Task: estimate the HSE06 hybrid DFT result for a Ta interstitial defect (Ta<sub>i</sub>) in monoclinic HfO<sub>2</sub> in P2<sub>1</sub>/c (charge 0, spin 1/2, about C1 symmetry, nucleus: Ta with 6 O at 2.07 to 2.35 Å and 3 Hf at 2.60 to 2.83 Å, part of the defect and with the most spin) (remark: transition-metal guests' couplings missed their lab check; the orbital term is left out, and may be large; the isotropic part lacks core polarization; in a test radical the isotropic part was over 25% off the all-electron value).
Answer: ¹⁸¹Ta anisotropic hyperfine parameter b (A∥ = a + 2b) 108 MHz

Q: What does ωB97M-V//ωB97X-D3(BJ) give for the gas-phase dissociation In(MeCp)⁻ → In⁻ + MeCp (remark: not checked against measurements; an atom's spin-orbit lowering may be too small; more diffuse functions might bind the anion more; the ion is at best metastable)?
A: The dissociation energy D_0 is 2.55 eV.